DFT results

single C atom inserted into amorphous Ta36Si14N50, averaged over supercells, no ZPE correction
functional: RPBE on rescaled r²SCAN geometries
remark: not checked against measurements; the glass itself settled at a site, which makes this unsure; for H in metallic glasses such barriers are mostly above the measured ones; a learned potential made the glass
diffusion barrier: 2.63 eV

single F atom inserted into amorphous Ti42Si8N50, in one cell, at the highest saddle of the easiest endless path, with nearby atoms Si 1.71, Ti 2.23, Ti 2.40, Ti 2.42 Å away, without zero-point energy
functional: PBEsol on rescaled r²SCAN geometries
remark: not checked against measurements; a most stable site has a host atom moved to another place, and a lower one may have been missed; for H in metallic glasses such barriers are mostly above the measured ones; a learned potential made the glass
diffusion barrier: 2.39 eV